Computed values

HSE06 run on MgGeN2 in R-3m finished: lowest zone-centre optic mode frequency (negative when imaginary) = 221.5 1/cm
PBEsol run on ZrHfAsP in P6̄m2, No. 187 finished: lowest zone-centre optic mode frequency (negative when imaginary) = 90.26 1/cm
PBEsol run on Na2AgAuTe2 in P-6m2 finished: lowest zone-centre optic mode frequency (negative when imaginary) = -25.18 1/cm
MACE-MPA-0 (machine-learned potential) run on GaNi₅P in P4/mmm, No. 123 finished: lowest zone-centre optic mode frequency (negative when imaginary) = 126.0 1/cm
MACE-MPA-0 (machine-learned potential) run on In₃Au₂Co₆Pd in P3m1, No. 156 (remark: doubtful: it relaxed to a cell whose proportions differ from the given one's by over 8%) finished: lowest zone-centre optic mode frequency (negative when imaginary) = 34.23 1/cm
PET-OMat-S (machine-learned potential) run on HfCrAl6 in P4/mmm finished: lowest zone-centre optic mode frequency (negative when imaginary) = 121.8 1/cm
rVV10 run on C₁₈H₁₀Cl₂N₂O₄ in P2₁/c, No. 14 (remark: doubtful: the cell isn't fully relaxed) finished: lowest zone-centre optic mode frequency (negative when imaginary) = 27.79 1/cm
PBEsol run on Ge₅S₃Se₂ in Immm, No. 71 finished: lowest zone-centre optic mode frequency (negative when imaginary) = -95.78 1/cm
PET-MAD-S 1.6 (machine-learned potential) run on AlB2-type TaB₂ finished: lowest zone-centre optic mode frequency (negative when imaginary) = 418.9 1/cm
PBEsol run on AuKTeSe₂ in C2/c, No. 15 finished: lowest zone-centre optic mode frequency (negative when imaginary) = 28.78 1/cm
PET-MAD-S 1.6 (machine-learned potential) run on In₃BSb₄ in P4/mmm, No. 123 finished: lowest zone-centre optic mode frequency (negative when imaginary) = -353.1 1/cm
MACE-MPA-0 (machine-learned potential) run on Ba₂NaO₆Cl in Fm3̄m, No. 225 finished: lowest zone-centre optic mode frequency (negative when imaginary) = -333.5 1/cm
GFN1-xTB (tight binding) run on tetragonal PtS (remark: doubtful: it relaxed to a cell whose proportions differ from the given one's by over 8%) finished: lowest zone-centre optic mode frequency (negative when imaginary) = 75.98 1/cm
r2SCAN+D3(BJ) run on C₂₆H₁₀N₄ in P1̄, No. 2, external pressure of 2 GPa finished: lowest zone-centre optic mode frequency (negative when imaginary) = 56.11 1/cm
PBEsol run on Hf2PtGe in P21/m finished: lowest zone-centre optic mode frequency (negative when imaginary) = 70.95 1/cm
PET-OMAD-S (machine-learned potential) run on InHg₂Y₂ in P4/mbm, No. 127 finished: lowest zone-centre optic mode frequency (negative when imaginary) = 29.33 1/cm